First-principles data

Compound, Case, Functional, Remark, Result
"hydroxylated α-Al2O3(0001), with 15.3 bridging OH per nm²", "C atom (in C2H6AlO3; bonded to 2 H, O and Al) of the adsorbed product of the step O-AlMe2* + O3 → O-AlMe(CH2-OOOH)* (earlier: AlMe3 monomer binds at O-H and loses Me as CH4), coverage 0.73 per nm²", r2SCAN ΔSCF on r2SCAN+rVV10 geometries, "its lab check passed, but had no case like this; the product may have lower forms", C 1s XPS binding energy referred to the vacuum level of the surface before adsorption and calibrated to a single measured peak 288.85 eV
"Mo(110), with half a layer of O in threefold hollows (2×1)", "C atom (bonded to 2 H, O and C) of intact adsorbed BuOH, coverage 0.89 per nm²", RPBE ΔSCF on r2SCAN+rVV10 geometries, "its lab check passed, but had no case like this", BE(C 1s) relative to the Fermi edge with single-line experimental calibration 286.53 eV
bare AlN(10-10), "C atom (bonded to 3 H and N; one of 4 alike) of intact adsorbed SiMe2(NMe2)2, coverage 1.08 per nm²", HSE06 ΔSCF on r2SCAN+rVV10 geometries, "its lab check passed, but had no case like this; at best metastable, as a reacted form is lower", C 1s XPS binding energy referred to the vacuum level of the surface before adsorption and calibrated to a single measured peak 291.52 eV
a-Si3N4 with 4.3 NH2 sites and 4.3 NH sites per nm² of surface, "C atom (in C6H10; bonded to 3 H and C; one of 2 alike) of reacted 3-hexyne (inserted into a surface Si-N bond), coverage 0.86 per nm²", PBEsol ΔSCF on r2SCAN+rVV10 geometries, "its lab check passed, but had no case like this; one small patch, and a learned potential made the glass; the surface is metastable, as it has a lower form; other products may be lower", C 1s XPS binding energy referred to the vacuum level of the surface before adsorption and calibrated to a single measured peak 288.92 eV
"silanol-terminated SiO2 (α-cristobalite, (101) face) with 4.9 single ≡Si–OH sites per nm²", "C atom (in C10H18HfNO; bonded to H, O and 2 C) of the adsorbed product of the step O-Hf(C5H5)(NMe2)2* + iPrOH → O-Hf(C5H5)(NMe2)(OiPr)* + HNMe2 (earlier: HfCp(NMe2)3 binds at O-H and loses NMe2 as HNMe2), coverage 0.61 per nm²", HSE06 ΔSCF on r2SCAN+rVV10 geometries, "its lab check passed, but had no case like this; the product may have lower forms", C 1s XPS binding energy referred to the vacuum level of the surface before adsorption and calibrated to a single measured peak 291.94 eV
bare W(110), "C atom (in C2H6N; bonded to 3 H and N; one of 2 alike) of the adsorbed product of the step Ti(NMe2)4 → Ti(NMe2)3* + NMe2*, coverage 0.88 per nm²", PBEsol ΔSCF on r2SCAN+rVV10 geometries, "its lab check passed, but had no case like this; the product may have lower forms", BE(C 1s) relative to the Fermi edge with single-line experimental calibration 285.28 eV
Si(100)-(2×1) with one OH and one H coadsorbed on each dimer in a non-alternating arrangement along the row, "C atom (in C9H24HfN3; bonded to 3 H and C; one of 3 alike) of the adsorbed product of the step O-H* + Hf(NEtMe)4 → O-Hf(NEtMe)3* + HNEtMe, coverage 0.85 per nm²", HSE06 ΔSCF on r2SCAN+rVV10 geometries, "its lab check passed, but had no case like this; the product may have lower forms", C 1s XPS binding energy referred to the vacuum level of the surface before adsorption and calibrated to a single measured peak 289.39 eV
adsorbate-free Ir(111), "C atom (bonded to O and S, and to Ir of the surface) of intact adsorbed COS, coverage 0.98 per nm²", PBEsol ΔSCF on r2SCAN+rVV10 geometries, "its lab check passed, but had no case like this; at best metastable, as a reacted form is lower", BE(C 1s) relative to the Fermi edge with single-line experimental calibration 286.43 eV
gaseous trifluoroacetylacetone (enol) (Htfac), "C atom (bonded to O and 2 C; C-O 1.24 Å, C-C 1.41 to 1.54 Å), isolated molecule", r2SCAN ΔSCF on r2SCAN+rVV10 geometries, -, "C 1s photoelectron peak position on a vacuum-referenced binding-energy scale calibrated with one experimental line 293.65 eV; C 1s core-level shift with respect to C bound to 4 H atoms in gaseous CH4 2.81 eV; C 1s BE shift, initial-state part (reference: C bonded to 4 H in gas-phase CH4) 3.85 eV; screening term in ΔEB(C 1s) relative to C bound to 4 H in CH4(g) -1.04 eV"
"Ru(0001), with a quarter layer of O in hcp hollows (2×2)", "C atom (bonded to 3 H and C) of intact adsorbed BuOH, coverage 0.99 per nm²", PBEsol ΔSCF on r2SCAN+rVV10 geometries, "its lab check passed, but had no case like this; the hole is probably overscreened in this small cell", BE(C 1s) relative to the Fermi edge with single-line experimental calibration 284.37 eV
bare Cu(111), "C atom (bonded to 2 O and C) of intact adsorbed acetic acid, coverage 1.14 per nm²", r2SCAN ΔSCF on r2SCAN+rVV10 geometries, -, BE(C 1s) relative to the Fermi edge with single-line experimental calibration 287.87 eV
gaseous 1-dimethylamino-2-methyl-2-propanol (Hdmamp), "C atom (bonded to O and 3 C), isolated molecule", RPBE ΔSCF on r2SCAN+rVV10 geometries, -, C 1s photoelectron peak position on a vacuum-referenced binding-energy scale calibrated with one experimental line 291.71 eV; C 1s core-level shift with respect to C bound to 4 H atoms in gaseous CH4 0.87 eV
pristine RuAl(110), "C atom (in CF; bonded to F, and to Ru of the surface) of reacted CF3 (split into CF (on Ru) and 2 × F (on Al and Ru)), coverage 1.00 per nm²", RPBE ΔSCF on r2SCAN+rVV10 geometries, "its lab check passed, but had no case like this; other products may be lower", BE(C 1s) relative to the Fermi edge with single-line experimental calibration 285.83 eV
"hydroxylated monoclinic HfO2(-111), with 2.3 terminal OH and 2.3 bridging OH per nm²", "C atom (in C8H21HfN2O; bonded to 3 H and C; one of 4 alike) of the adsorbed product of the step O-Hf(NEt2)3* + H2O → O-Hf(NEt2)2(OH)* + HNEt2 (earlier: Hf(NEt2)4 binds at O-H and loses NEt2 as HNEt2), coverage 0.76 per nm²", PBEsol ΔSCF on r2SCAN+rVV10 geometries, "its lab check passed, but had no case like this; the product may have lower forms", C 1s XPS binding energy referred to the vacuum level of the surface before adsorption and calibrated to a single measured peak 289.66 eV
clean CoSi2(111) surface with Si–Co–Si trilayer termination, "C atom (bonded to O and 2 C) of intact adsorbed acetylacetone (enol), coverage 0.91 per nm²", PBEsol ΔSCF on r2SCAN+rVV10 geometries, "its lab check passed, but had no case like this", BE(C 1s) relative to the Fermi edge with single-line experimental calibration 285.80 eV
pristine surface of amorphous InGaZnO4, "C atom (bonded to 2 F, and to O and Ga of the surface) of intact adsorbed CF2, coverage 0.86 per nm²", PBEsol ΔSCF on r2SCAN+rVV10 geometries, "its lab check passed, but had no case like this; one small patch, and a learned potential made the glass; at best metastable, as a reacted form is lower; a bond of the surface opens", C 1s XPS binding energy referred to the vacuum level of the surface before adsorption and calibrated to a single measured peak 294.89 eV